Calculated properties

fergusonite yttrium niobate by SevenNet-0 (machine-learned potential) => E_form -3.1 eV per atom
cubic Mo6PtGa in No. 200 by GGA-PBEsol => near-Fermi-level density of states (DOS, window half-width ≈ 0.4 eV) 0.677 states/eV per atom
hexagonal Ti6CuGa2 in No. 189, magnesium incorporated on the titanium sublattice (12-fold site), 1/18 substitution by BEEF-vdW => near-Fermi-level density of states (DOS, window half-width ≈ 0.4 eV) 1.142 states/eV per atom
monoclinic Ba2CN2Br2 in No. 12 by PET-OMat-S (machine-learned potential) => isotropic shear modulus μ (Hill approximation) 10.64 GPa, Hill Young's modulus EH 28.58 GPa, Poisson's ratio (Voigt–Reuss–Hill average) 0.343, polycrystalline longitudinal sound velocity 3.308 km/s, transverse sound velocity vt of the polycrystalline aggregate 1.619 km/s, Debye temperature derived from elastic moduli 178.9 K
tetragonal ordered Zr0.25Ti0.75V2N in No. 107 by PET-OMat-S (machine-learned potential) => isotropic shear modulus μ (Hill approximation) 75.82 GPa, Hill Young's modulus EH 201.3 GPa, frequency of the highest optical mode at Γ in the computed cell 641.3 cm-1, mixing energy relative to TiV2N and ZrV2N in the P4/nmm structure 22.23 meV/atom, Poisson's ratio (Voigt–Reuss–Hill average) 0.328, polycrystalline longitudinal sound velocity 7.054 km/s
tetragonal Mg2ZrO4 in No. 141, fluorine incorporated on the oxygen sublattice, 1/16 substitution by LDA => net spin magnetisation per cell 1 μ_B, highest spin moment of any atom 0.718 μ_B
Mg2RhAu in P4/mmm, neutral Mg-on-Rh antisite, 32-atom cell by r²SCAN => near-Fermi-level density of states (DOS, window half-width ≈ 0.4 eV) 0.291 states/eV per atom
hexagonal Mo2CuAl3 in No. 194 by HSE (remark: doubtful: it includes the strain energy of another functional's geometry) => E_form -0.2 eV per atom
orthorhombic ScInCrO6 in No. 42 by evGW0@PBEsol => strong-absorption onset (α = 10 μm⁻¹) 4.867 eV, reflectance R at λ = 589 nm 13.57 %, 589 nm refractive index 2.167, k at 589 nm 0.000, 193 nm refractive index 2.397, k at 193 nm 0.844
tetragonal Ti4NbAl11 in No. 99, zirconium incorporated on the niobium sublattice, 1/4 substitution by MS1 (remark: doubtful: it includes the strain energy of another functional's geometry) => energy of substitution 0.1 eV
(1 0 0) tetragonal Cd4FeOSe4 surface in No. 82, film thickness 18.1 Å by HSE (remark: doubtful) => CBM depth below vacuum 5.3 eV
Zr2Ti3Al3 in F222 by r²SCAN => E_form -0.3 eV per atom
Pb7GaSn in P312 by r²SCAN (remark: doubtful) => mixing energy relative to Pb7Sn2 and Pb7Ga2 in the P-31m structure -9.730 meV/atom
monoclinic ordered Cd0.5Hg0.5Te in No. 14, 2D sheet, thickness 1 layer by rVV10 => avg. NN distance rNN 2.756 Å, thickness t measured between outermost atomic centres 3.985 Å, unit-cell parameter a 6.388 Å
(1 1 0) monoclinic NiSn6Bi surface in No. 12, film thickness 3.4 Å by HISS => near-Fermi-level density of states (DOS, window half-width ≈ 0.2 eV) 0.445 states/eV per atom
monoclinic ordered In0.125Al0.875P0.125As0.875 in No. 8, neutral hydrogen in an interstitial position, 32-atom supercell, referenced to the pure elements by HSE (remark: doubtful: it includes the strain energy of another functional's geometry) => E_form 2.1 eV